First-principles data

r2SCAN-D4/SMD//B3LYP-D4 predicts that Si(CH3)(OH)2–OSiH3 + OH⁻(aq) (Si–O cleavage, low-k SiCOH cluster model) (1 further explicit water, etchant at 1 mol/L, associative path) (remark: this method missed its lab check; with so few waters the separated reactants lie too high, so the etchant seems too reactive) has a ΔG(separated reactants → reactant complex) at 25 °C of -30.3 kJ mol⁻¹, a Gibbs free energy difference ΔG at 25 °C of transition state 1 (Si-O formation accompanied by H transfer) with respect to the sum of the isolated reactants of 24.1 kJ mol⁻¹, a ΔG of the adduct intermediate with respect to the separate reactants at 25 °C of 1.8 kJ mol⁻¹, a Gibbs free energy change ΔG on going from the separated reactants to the second TS (Si–O scission) at 25 °C of 5.4 kJ mol⁻¹ and a ΔG of the product complex vs. separated reactants (25 °C) of -37.4 kJ mol⁻¹.
r2SCAN-D4/SMD//B3LYP-D4 gives the wet chemical oxidation of the Si-Ge bond in SiGe (cluster model Si(GeH3)(OH)F-GeH3) by HO2⁻ in water (3 further explicit waters, etchant at 1 mol/L, multistep oxidation) (remark: this method missed its lab check) a ΔG(separated reactants → reactant complex) at 25 °C of -28.7 kJ mol⁻¹, a Gibbs free energy of the first transition state (Si-O bond formation and 2 H transfers) relative to the separated reactants at 25 °C of 11.9 kJ mol⁻¹, a ΔG for forming the first intermediate, an adduct, from the separate reactants at 25 °C of -24.8 kJ mol⁻¹, a Gibbs free energy change ΔG on going from the separated reactants to the second TS (Si–Ge scission) at 25 °C of -13.0 kJ mol⁻¹, a Gibbs free energy of the second intermediate (bond cleaved, new group on the central atom) relative to the separated reactants at 25 °C of -38.1 kJ mol⁻¹ and a Gibbs energy of the third transition state relative to the separated reactants (Ge-O forms, O-O breaks and H transfer, 25 °C) of -21.5 kJ/mol.
ωB97M-V/C-PCM//B3LYP-D4 gives the aqueous cleavage of the Si-O bond of Si(OSiH3)3-OH (a cluster model of SiO2) by H3PO4 with H3O⁺ (3 further explicit waters, etchant at 1 mol/L, its parts already together, associative path) (remark: this method missed its lab check) a ΔG(separated reactants → reactant complex) at 25 °C of 33.4 kJ mol⁻¹, a Gibbs free energy difference ΔG at 25 °C of transition state 1 (Si-O formation accompanied by H transfer) with respect to the sum of the isolated reactants of 77.3 kJ mol⁻¹, a ΔG of the adduct intermediate with respect to the separate reactants at 25 °C of 71.6 kJ mol⁻¹ and a ΔG of the product complex vs. separated reactants (25 °C) of 28.4 kJ mol⁻¹.
LC-ωPBE-D3(BJ)/SMD//B3LYP-D4 gives the aqueous cleavage of the Sn-O bond of Sn(CH3)(OH)2-OSn(OH)2CH3 (a cluster model of a tin-oxo resist) by H2O2 (keeping its O-O bond) (3 further explicit waters, etchant at 1 mol/L, a path on which the metal first binds the new group) (remark: this method missed its lab check; includes the metal's uptake of water; the metal may hold too few waters; forms with a further bridge, which can be much lower, were left out) a ΔG(separated reactants → reactant complex) at 25 °C of -11.2 kJ mol⁻¹, a ΔG_TS1 relative to the sum of the isolated reactants (Sn–O bond making, T = 25 °C) of 0.1 kJ mol⁻¹, a G_rel of the 1st intermediate (intact bond, new metal-bound group other than H2O, T = 25 °C, referenced to separated reactants) of -7.2 kJ mol⁻¹, a Gibbs energy ΔG of transition state 2 (transfer of hydrogen) relative to the infinitely separated reactants at 25 °C of -1.2 kJ mol⁻¹, a Gibbs free energy change at 25 °C from the separated reactants to the second intermediate, with the bond intact and a new non-water ligand on the metal center of -5.4 kJ mol⁻¹ and a free energy at 25 °C of the third activated complex (cleavage of the Sn-O bond) with the separated reactants taken as zero of 4.5 kJ mol⁻¹.
ωB97M-V/C-PCM//B3LYP-D4 predicts that F⁻ cleavage of the Si-O bond in Si(CH2NH2)(OH)2-OSiH3, a cluster model of a low-k film or silane monolayer, in aqueous solution (3 further explicit waters, etchant at 1 mol/L, associative path) (remark: this method missed its lab check) has a ΔG(separated reactants → reactant complex) at 25 °C of 15.7 kJ mol⁻¹, a ΔG_TS1 relative to the sum of the isolated reactants (Si–F bond making, T = 25 °C) of 35.8 kJ mol⁻¹, a ΔG of the adduct intermediate with respect to the separate reactants at 25 °C of 23.0 kJ mol⁻¹, a Gibbs free energy change ΔG on going from the separated reactants to the second TS (Si–O scission) at 25 °C of 54.8 kJ mol⁻¹ and a ΔG of the product complex vs. separated reactants (25 °C) of 29.2 kJ mol⁻¹.
PBE0-D3(BJ)/SMD//B3LYP-D4 gives the aqueous-phase attack of the H2F3⁻ ion that cleaves the Si–N bond of Si(NH2)(OH)2-NHSiH3 (a cluster representing silicon nitride) (3 further explicit waters, etchant at 1 mol/L, associative path) (remark: this method missed its lab check) a ΔG(separated reactants → reactant complex) at 25 °C of -5.5 kJ mol⁻¹, a ΔG_TS1 relative to the sum of the isolated reactants (Si–F bond making, T = 25 °C) of 18.3 kJ mol⁻¹, a ΔG for forming the first intermediate, an adduct, from the separate reactants at 25 °C of -34.2 kJ mol⁻¹, a Gibbs energy ΔG of transition state 2 (transfer of hydrogen) relative to the infinitely separated reactants at 25 °C of -4.2 kJ mol⁻¹, a free energy of intermediate 2 (an adduct) with respect to the isolated reactants at 25 °C of -28.1 kJ mol⁻¹ and a free energy at 25 °C of the third activated complex (cleavage of the Si-N bond) with the separated reactants taken as zero of -1.3 kJ mol⁻¹.
PBE0-D3(BJ)/SMD//B3LYP-D4 predicts that the aqueous etching reaction in which HF acts with H3PO4 to split the Si–N bond of Si(NH2)(OH)2-NHSiH3 (a model cluster for Si3N4) (3 further explicit waters, etchant at 1 mol/L, its parts already together, associative path) (remark: this method missed its lab check) has a ΔG(separated reactants → reactant complex) at 25 °C of -21.0 kJ mol⁻¹, a ΔG_TS1 relative to the sum of the isolated reactants (Si–O bond making, T = 25 °C) of 8.4 kJ mol⁻¹, a ΔG for forming the first intermediate, an adduct, from the separate reactants at 25 °C of -15.3 kJ mol⁻¹, a Gibbs energy ΔG of transition state 2 (transfer of hydrogen) relative to the infinitely separated reactants at 25 °C of -11.0 kJ mol⁻¹, a free energy of intermediate 2 (an adduct) with respect to the isolated reactants at 25 °C of -40.2 kJ mol⁻¹ and a relative Gibbs energy of TS3 at 25 °C (Si-F bond formation and H transfer, separated reactants = 0) of 1.8 kJ mol⁻¹.
ωB97M-V/C-PCM//B3LYP-D4 predicts that Sc–N bond cleavage in Sc(OH)F(H2O)-NHSc(OH)2(H2O) (a cluster model of ScN) by HCl in aqueous solution (3 further explicit waters, etchant at 1 mol/L, its parts already together, a path on which the metal first binds the new group) (remark: this method missed its lab check; includes the metal's uptake of water; the metal may hold too few waters; forms with a further bridge, which can be much lower, were left out) has a ΔG(separated reactants → reactant complex) at 25 °C of -157.9 kJ mol⁻¹, a ΔG_TS1 relative to the sum of the isolated reactants (Sc–Cl bond making, T = 25 °C) of -123.7 kJ mol⁻¹, a Gibbs free energy of the intermediate (bond intact, new non-water ligand on the metal) relative to the separated reactants at 25 °C of -173.1 kJ mol⁻¹, a free-energy change from the separated reactants to the second transition state (Sc–N bond scission accompanied by hydrogen transfer) at 25 °C of -118.5 kJ mol⁻¹ and a ΔG of the product complex vs. separated reactants (25 °C) of -228.1 kJ mol⁻¹.